A (101)-oriented surface of PbCl2-type barium bromide chloride (Br-terminated, with Ba beneath, from the bulk band edges) was studied in DFT-HSE06, where its ionization potential equals 8.15 eV.